DFT results

* SnZr2HfO8 in P-4m2, tetragonal: MACE-MPA-0 (machine-learned potential) (remark: without LO-TO splitting) top zone-centre optical mode 640 cm-1